Simulation summary

1. Mo(PF₃)₆ on the Si-terminated tetragonal MoSi₂(112) surface at an initial H coverage of 2.4 atoms/nm², slab cell with a surface area of 1.65 nm²: r2SCAN+rVV10//rev-vdW-DF2 (remark: the same calculation in rev-vdW-DF2 missed its lab check on clean surfaces) adsorption energy E_ads (negative = bound) -0.68 eV, change in adsorption energy relative to the clean surface (positive = weaker binding) -0.04 eV
2. MoF₆ on a-HfO₂ with 6.7 F per nm², molecularly adsorbed at 0.84 per nm²: RPA@PBEsol//r2SCAN+rVV10 (remark: not checked against measurements; one small patch, and a learned potential made the glass; the surface is metastable, as it has a lower form; a bond of the surface opens) adsorption energy (negative if bound) -1.53 eV
3. AlH₂(N(CH₃)₂) adsorbed on Al-terminated NiAl(100): optB88-vdW//rev-vdW-DF2 (remark: the same calculation in rev-vdW-DF2 missed its lab check) adsorption energy E_ads (negative = bound) -3.07 eV, formation energy taking Al(s), CH₄(g), NH₃(g) and H₂(g) as the reference states -0.92 eV
4. SiH₃Cl on the Si-terminated (111) surface of CoSi₂ precovered with 9.9 Cl/nm², slab cell with a surface area of 1.12 nm²: r2SCAN+rVV10//rev-vdW-DF2 (remark: the same calculation in rev-vdW-DF2 missed its lab check on clean surfaces; the surface itself rearranges; the layer has a lower arrangement that the search missed; may include a further rebuilding of the surface) adsorption energy E_ads (negative = bound) -0.26 eV, change in adsorption energy relative to the clean surface (positive = weaker binding) 0.03 eV
5. CH3OH adsorbed on Mo(321) precovered with 3.6 N(CH3)2 per nm², 1.11 nm² cell: r2SCAN+rVV10//rev-vdW-DF2 (remark: the same calculation in rev-vdW-DF2 missed its lab check on clean surfaces) adsorption energy E_ads (negative = bound) -0.50 eV, change in adsorption energy relative to the clean surface (positive = weaker binding) 0.69 eV
6. W(NtBu)2(NMe2)2 adsorbed on hydroxylated wurtzite ZnO(0001), with 5.6 bridging OH per nm², molecularly adsorbed at 0.69 per nm²: rev-vdW-DF2//r2SCAN+rVV10 (remark: not checked against measurements; the slab has an unscreened polarization field; a bond of the surface opens) adsorption energy (negative if bound) -2.01 eV
7. Ta(NMe2)5 adsorbed on bare Cu2O(111), molecularly adsorbed at 0.81 per nm²: HSE06-D3//r2SCAN+rVV10 (remark: not checked against measurements) adsorption energy (negative if bound) -2.74 eV
8. CO₂ adsorbed on a bare GaAs(110) slab, molecularly adsorbed at 0.74 per nm²: rev-vdW-DF2//r2SCAN+rVV10 (remark: the same calculation in r2SCAN+rVV10 missed its lab check) adsorption energy (negative if bound) -0.22 eV
9. WCl₅ adsorbed on the hydroxylated bixbyite In₂O₃ (111) surface (3.4 bridging OH nm⁻²), molecularly adsorbed at 0.56 per nm²: RPBE-D3//r2SCAN+rVV10 (remark: not checked against measurements; the gap nearly closes, so it's sensitive to the cell and method; a bond of the surface opens) adsorption energy (negative if bound) -3.11 eV
10. OH adsorbed on β-Si₃N₄(0001) carrying 6.0 Cl atoms and 6.0 NH groups per square nanometre, molecularly adsorbed at 0.67 per nm²: rev-vdW-DF2//r2SCAN+rVV10 (remark: not checked against measurements; at best metastable, as a reacted form is lower in r2SCAN+rVV10) adsorption energy (negative if bound) -0.51 eV
11. adsorbed N₂H₄ on Ir(111) with preadsorbed PF₃ at 2.9 per nm², slab cell with a surface area of 1.03 nm²: rev-vdW-DF2 (remark: this method missed its lab check on clean surfaces) adsorption energy E_ads (negative = bound) -1.80 eV, change in adsorption energy relative to the clean surface (positive = weaker binding) -0.07 eV
12. PH₃ adsorbed on Ge(111)-(1×1)-Cl with monolayer Cl termination of the top Ge atoms, molecularly adsorbed at 0.80 per nm²: HSE06-D3//r2SCAN+rVV10 (remark: not checked against measurements) adsorption energy (negative if bound) -0.17 eV
13. SiH2I2 adsorbed on Si-terminated PtSi(011) (axes b < a < c) precovered with 4.4 PF3 per nm², slab cell with a surface area of 1.58 nm²: r2SCAN+rVV10//rev-vdW-DF2 (remark: the same calculation in rev-vdW-DF2 missed its lab check on clean surfaces; the layer has a lower arrangement that the search missed; the search may have missed a lower arrangement of the layer) adsorption energy E_ads (negative = bound) -0.50 eV
14. Ni(EtCp)2 adsorbed on Ni/Si-terminated NiSi(111) precovered with 2.6 N(CH3)2 per nm², slab cell with a surface area of 1.54 nm²: rev-vdW-DF2 (remark: this method missed its lab check on clean surfaces) adsorption energy E_ads (negative = bound) -1.61 eV, change in adsorption energy relative to the clean surface (positive = weaker binding) 0.54 eV
15. H2 adsorbed on Al-terminated Al3Ta(110) precovered with 3.6 N(CH3)2 per nm², 1.4 nm² cell: r2SCAN+rVV10//rev-vdW-DF2 (remark: the same calculation in rev-vdW-DF2 missed its lab check on clean surfaces) adsorption energy E_ads (negative = bound) -0.06 eV, change in adsorption energy relative to the clean surface (positive = weaker binding) -0.01 eV
16. SiMe3Cl adsorbed on hydroxylated monoclinic ZrO2(001), with 7.5 bridging OH per nm², molecularly adsorbed at 0.93 per nm²: ωB97M-V//r2SCAN+rVV10 (remark: not checked against measurements; at best metastable, as a reacted form is lower in r2SCAN+rVV10) adsorption energy (negative if bound) -0.69 eV